Calculated properties

According to DFT-r2SCAN, Sc<sub>2</sub>Co<sub>3</sub>Ru (space group R-3m, no. 166) has a CIELAB lightness L* of 82, an a* of -1, a CIE 1976 b* coordinate of -1 and a CIE 1976 a,b chroma of 1. According to DFT-r2SCAN, TiTa<sub>2</sub>Mo (space group P4/mmm, no. 123) has a CIELAB lightness L* of 76, an a* of 5, a CIE 1976 b* coordinate of 1 and a CIE 1976 a,b chroma of 5. At the DFT-r2SCAN level, Sr<sub>3</sub>Ag<sub>2</sub>Zn<sub>4</sub> (space group C2/m, no. 12) shows a CIELAB lightness L* of 85, an a* of 1, a CIE 1976 b* coordinate of -1 and a CIE 1976 a,b chroma of 1. At the DFT-r2SCAN level, BaAgInSn2 (space group I4mm) shows a CIELAB lightness L* of 79, an a* of 1, a CIE 1976 b* coordinate of 1 and a CIE 1976 a,b chroma of 1.